Simulation summary

K2ICl (R-3m) by r2SCAN+rVV10 => calculated minimum direct energy gap 4.36 eV, calculated band gap including spin-orbit coupling 4.04 eV
orthorhombic CoMoO6Te (No. 18) by GW (G₀W₀@r2SCAN) => calculated minimum direct energy gap 3.14 eV, calculated band gap including spin-orbit coupling 3.08 eV, Z factor at the valence band edge 0.67, spectral weight of the quasiparticle peak at the CBM 0.76
TlZnPdF6 (Imma) by HSE06 => calculated minimum direct energy gap 2.69 eV
orthorhombic HgLaRbS3 (No. 63) by HSE06 => calculated minimum direct energy gap 2.79 eV, calculated band gap including spin-orbit coupling 2.77 eV, calculated smallest direct gap including spin–orbit coupling (SOC) 2.77 eV
Cs3KAg2H6 (P-3m1) by HSE06 => calculated minimum direct energy gap 3.43 eV, calculated band gap including spin-orbit coupling 3.08 eV
orthorhombic BiBr4La3O4 (No. 25) by HSE06 => calculated minimum direct energy gap 4.64 eV, calculated band gap including spin-orbit coupling 3.81 eV, calculated smallest direct gap including spin–orbit coupling (SOC) 3.98 eV
triclinic C11H20AuClN4O (No. 2) by HSE06 => calculated minimum direct energy gap 4.01 eV, calculated band gap including spin-orbit coupling 3.87 eV, calculated smallest direct gap including spin–orbit coupling (SOC) 3.94 eV
YCuOS (P4/nmm) by HSE06 => calculated minimum direct energy gap 2.72 eV, calculated band gap including spin-orbit coupling 2.71 eV